Formula & Space group & Case & Method & Remark & Result \\
\hline
Zr$_{2}$Co$_{2}$NiPd intermetallic & C2/m & - & r2SCAN & - & D(E) averaged from about 0.2 eV below to about 0.2 eV above E$_{F}$ 1.121 states/eV per atom \\
strontium indium oxide Sr$_{3}$InO & Pm-3m & cell parameters taken from Ba$_{3}$InO & r2SCAN & without LO-TO splitting & highest Γ-point phonon frequency 185 cm^-1 \\